Formula	Symmetry	Theory	Result	observed
rhombohedral boron subphosphide (B6P)	No. 166	r²SCAN	formation energy -0.33 eV/atom	formation enthalpy = -129.7 kJ/mol (298 K, from white phosphorus; uncertainty up to 25 kcal/mol; assumed Debye temperature used, vapour equilibrium)
orthorhombic RuIrO4 (ruthenium iridium oxide)	No. 65	r²SCAN	formation energy -1.08 eV/atom	-
omega-tungsten diboride	-	r²SCAN	density 12.45 g/cm3; energy above the convex hull of competing phases 34 meV per atom; cohesion energy 7.12 eV/atom; DOS at EF 0.25 per eV per atom	WB2 (hexagonal): density = 12.75 g/cm³
KNa4Cl5	R-3m	r2SCAN+rVV10	total magnetic moment per atom 0.00 Bohr magnetons per atom	-